Simulation summary

Task: estimate the PBEsol result for a (1 1 0)-oriented surface of HfTaC2 [P4/mmm, tetragonal] (9.0 Å film).
Answer: work function 3.53 eV

Task: estimate the r²SCAN result for v_B[0] in iron hemiboride [I4/mcm, tetragonal] (24-atom cell).
Answer: density of states within about 0.4 eV of the Fermi level 0.568 states/eV per atom, spin polarisation near the Fermi level -35.37 %, net spin moment of the cell 35.94 μB and largest spin moment on one atom 2.449 μB